Calculated properties

Rb2ZnSnTe4 [No. 121] was studied in GGA-PBEsol, where its bulk modulus equals 19 GPa.